Simulation summary

Compound  Space group  System  Method  Remark  Result
carbon  Fd3̄m  Zn_C, spin-polarized, total moment 1 μB at charge state -1 and 0 μB at charge state -2  HSE  -  charge-state transition level (-1/-2) referenced to the VBM 3.00 eV; charge-state transition level (-1/-2) under the CBM 2.29 eV
hydroxylated hexagonal La2O3(0001), with 10.0 OH per nm²  -  N atom (in C7H12HfNO; bonded to 2 C and Hf, and to La of the surface) of the adsorbed product of the step O-Hf(C5H5)(NMe2)2* + H2O → O-Hf(C5H5)(NMe2)(OH)* + HNMe2 (earlier: HfCp(NMe2)3 binds at O-H and loses NMe2 as HNMe2), coverage 0.83 per nm²  r2SCAN ΔSCF on r2SCAN+rVV10 geometries  not checked against measurements; one of several forms of this termination; the surface is metastable, as it has a lower form; the product may have lower forms  initial-state part of the N 1s shift relative to N bonded to 2 C and Hf in gaseous HfCp(NMe2)3, a mean over 3 such atoms -0.75 eV